r2SCAN run on amorphous InGaZnO4 (cooled at 270 K/ps), O atom (bonded to 3 In and 1 Zn; to 3 In and 2 Zn without the defect; 3.17 Å from the defect) at interstitial H (charge -1; as a hydroxyl; nearest metals Zn at 2.2 Å, Zn at 2.3 Å, In at 2.5 Å, In at 2.6 Å and In at 2.7 Å) (remark: not checked against measurements; a learned potential made the glass; metals trap two of the electrons, and in HSE06 such forms are almost never as stable as charge +1; includes a lasting rearrangement of the glass; without the cell's charged background, about 0.2 eV higher per unit of positive charge; with the core hole its sign may differ) finished: O 1s binding energy shift without final-state effects, relative to the O average in the defect-free film = -0.26 eV, initial-state O 1s core-level binding energy shift relative to the same atom in the defect-free structure = -0.18 eV